the hcp Os(0001) / fcc Cu(111) junction, listed from the bottom up, matched at 13:16 surface cells, strained by up to 1.2%, each crystal's close-packed rows turned from the last one's by 14°
functional: RPBE
remark: the same calculation in r2SCAN missed its lab check; an idealized interface
work of adhesion between the lower Os and the upper Cu: 2.84 J m-2

OH-terminated amorphous TiO$_{2}$ (4.1 OH nm⁻²), reaction Ru(tmm)(CO)3 → Ru(tmm)(CO)2* + CO (Ru(tmm)(CO)3 = tricarbonyl(trimethylenemethane)ruthenium) at a full inhibitor layer of butylphosphonic acid (bound by BuPO3H2 + OH* → PC4H10O3* + H2O; 3.4 per nm²), surface cell area 1.46 nm²
functional: ωB97M-V//r²SCAN+rVV10
remark: not checked against measurements; one patch of a glass that a learned potential made
energy of the transition state with respect to the separated reactants: 1.53 eV
E$_{TS}$ − E$_{IS}$, with the adsorbed state as initial state (IS): 2.33 eV
reaction energy to the adsorbed products, relative to the separated reactants: 0.89 eV
reaction energy between isolated reactants and isolated products: 1.06 eV

tetragonal dichromium boride, r²SCAN geometry
functional: LAK + Boltzmann transport with a constant mean free path
remark: the same calculation in r2SCAN missed its lab check; the lattice has imaginary phonons at 295 K in one or more functionals; a component's sign depends on the scattering that is assumed; so anisotropic that a polycrystal's value can lie far from the mean
ordinary Hall coefficient for B ∥ a and ω$_{cτ}$ ≪ 1 at 295 K (R$_{H}$ < 0 for electrons): -3.14 ×10⁻¹⁰ m³/C
low-field ordinary Hall coeff. (295 K, B ∥ c, n-type negative): -0.527 ×10⁻¹⁰ m³/C
ordinary R$_{H}$ at 295 K (low-field limit, directional average, negative if electron-like): -2.27 ×10⁻¹⁰ m³/C

Ge-doped zinc-blende GaN (18.8% of cation sites) with 6.25% compensating cation vacancies, fully relaxed, single Ga$_{36}$Ge$_{9}$N$_{48}$ SQS
functional: DFT (PBEsol)
remark: not checked against measurements
ΔE relative to wurtzite: 24.7 meV per formula unit

gaseous CuCl(C2Me2)⁺, doublet, cation of: (2-butyne)chlorocopper
functional: ωB97X-D3(BJ)
internuclear separation R(Cu–Cl): 2.045 angstrom
distance from the copper centre to a ligand carbon atom: 2.076 angstrom
C2Me2-Cu-Cl angle: 180 degrees

m-zirconium oxide, pair made of N incorporated on the O sublattice and a vacancy on the O sublattice (NO–VO), charge 0, spin 1/2, on the O site with 4 Zr at a mean 2.21 Å and the O site with 3 Zr at a mean 2.09 Å, about C1 symmetry, nucleus: Zr with 6 O at 2.04 to 2.27 Å, with the most spin
functional: r²SCAN on HSE06 geometries
remark: hardly checked against measurements for such a metal; the orbital term is left out, and may be large; the isotropic part lacks core polarization; in a test radical the isotropic part was over 25% off the all-electron value
⁹¹Zr anisotropic hyperfine coupling constant b (A∥ = a + 2b): -13.8 MHz

the aqueous cleavage of the Si-O bond of Si(OSiH3)(OH)2-OSiH3 (a cluster model of SiO2) by water (helped by HF), 3 further explicit waters, etchant at 1 mol/L, associative path
functional: ωB97M-V/SMD//B3LYP-D4
remark: this method missed its lab check
effective activation Gibbs energy at 25 °C (maximum rise above the lowest preceding minimum, reactants included): 89.9 kJ/mol
log10 of the reaction rate per bond in 1/s from the Eyring equation at 25 °C with 1 M etchant: -3.0
log_10 of the second-order transition-state theory rate constant per bond in M⁻¹ s⁻¹ (25 °C, dilute limit): -3.0

free-standing monolayer 2H-MoSe$_{2}$ with Mo replacing Se next to a vacancy of Se in the opposite Se plane
functional: r²SCAN+rVV10
stable charge state at midgap Fermi level: 0.00 e